First-principles data

Calculations on FeAl2TeO8 (Cmmm) (at 600 K) with r²SCAN+U yield a median heat-carrier speed in the most thermally conductive direction of 4.0 km/s and a median lifetime of phonons carrying heat along the best-conducting direction of 4.1 ps.
Calculations on AgZnRhF6 (P-31c, trigonal) (for T = 300 K) with DFT (r2SCAN) yield a median group velocity of heat-carrying phonons along the direction of lowest thermal conductivity of 1.2 km/s and a median phonon scattering time for heat-carrying modes in the direction of poorest heat conduction of 5.6 ps.
With r²SCAN+rVV10, we obtain for Rb2P2S6 (Immm, orthorhombic) (for T = 300 K) a median heat-carrier speed in the most thermally conductive direction of 2.0 km/s and a median lifetime of phonons carrying heat along the best-conducting direction of 3.3 ps.
Calculations on Ba2ScAlS5 (Cmc21) (at 300 K) with r²SCAN+rVV10 yield a median heat-carrier speed in the most thermally conductive direction of 1.6 km/s and a median lifetime of phonons carrying heat along the best-conducting direction of 8.5 ps.
With r²SCAN+rVV10, we obtain for CsPSeS2 (Immm, orthorhombic) (for T = 300 K) a median group velocity of heat-carrying phonons along the direction of lowest thermal conductivity of 1.0 km/s and a median phonon scattering time for heat-carrying modes in the direction of poorest heat conduction of 9.3 ps.
With DFT (r2SCAN), we obtain for alpha-Zr2N2S (for T = 300 K) a median heat-carrier speed in the most thermally conductive direction of 2.5 km/s and a median lifetime of phonons carrying heat along the best-conducting direction of 8.7 ps.
With DFT (r2SCAN), we obtain for strontium metaantimonate (SrSb2O6) (P63/mcm, hexagonal) (for T = 600 K) a median group velocity of heat-carrying phonons along the direction of lowest thermal conductivity of 1.8 km/s and a median phonon scattering time for heat-carrying modes in the direction of poorest heat conduction of 8.0 ps.
With DFT (r2SCAN), we obtain for Li2TaNbO4 (P-6m2, hexagonal) (for T = 300 K) a median heat-carrier speed in the most thermally conductive direction of 3.3 km/s and a median lifetime of phonons carrying heat along the best-conducting direction of 5.9 ps.
With r²SCAN+rVV10, we obtain for NaLaSe2 (R-3m, rhombohedral) (for T = 300 K) a median heat-carrier speed in the most thermally conductive direction of 1.5 km/s and a median lifetime of phonons carrying heat along the best-conducting direction of 9.7 ps.
With DFT (r2SCAN), we obtain for Cu3Nb2O8 (P-1, triclinic) (for T = 300 K) a median heat-carrier speed in the most thermally conductive direction of 2.1 km/s and a median lifetime of phonons carrying heat along the best-conducting direction of 4.7 ps.
Calculations on HfTiS6 (Pm, monoclinic) (for T = 600 K) with r²SCAN+rVV10 yield a median group velocity of heat-carrying phonons along the direction of lowest thermal conductivity of 1.8 km/s and a median phonon scattering time for heat-carrying modes in the direction of poorest heat conduction of 33 ps.
Calculations on Cs2PtC2 (P-3m1, trigonal) (for T = 300 K) with DFT (r2SCAN) yield a median heat-carrier speed in the most thermally conductive direction of 6.3 km/s and a median lifetime of phonons carrying heat along the best-conducting direction of 2.8 ps.
With DFT (r2SCAN), we obtain for BaBiO2Cl (Cmcm, orthorhombic) (for T = 300 K) a median heat-carrier speed in the most thermally conductive direction of 1.7 km/s and a median lifetime of phonons carrying heat along the best-conducting direction of 13 ps.
Calculations on Cs2Pt3S4 (Fmmm, orthorhombic) (for T = 300 K) with r²SCAN+rVV10 yield a median heat-carrier speed in the most thermally conductive direction of 1.3 km/s and a median lifetime of phonons carrying heat along the best-conducting direction of 11 ps.
Calculations on Ba2ScAlTe5 (Cmc21, orthorhombic) (for T = 300 K) with r²SCAN+rVV10 yield a median heat-carrier speed in the most thermally conductive direction of 1.3 km/s and a median lifetime of phonons carrying heat along the best-conducting direction of 9.7 ps.
With r²SCAN+rVV10, we obtain for β-lead(II) oxide (for T = 300 K) a median heat-carrier speed in the most thermally conductive direction of 1.6 km/s and a median lifetime of phonons carrying heat along the best-conducting direction of 8.5 ps.